PBEsol predicts that Ca1 O5 V2 in Cmcm, No. 63 has a hole effective mass (harmonic mean over directions) of 5.281 m₀ and a max. atomic spin moment m$_{s}$ of 0.736 Bohr magnetons.
PBEsol gives Cs1 P1 S1 Se2 in Immm, No. 71 (remark: doubtful) a hole effective mass (harmonic mean over directions) of 0.775 m₀.
rVV10 predicts that a freestanding sheet of Hg1 Po1 Se2 in C2/m, No. 12 (3 layers) has a hole effective mass (harmonic mean over directions) of 0.403 m₀.
LDA predicts that Sn2PtSe6 in P-31m has a hole effective mass (harmonic mean over directions) of 0.297 m₀.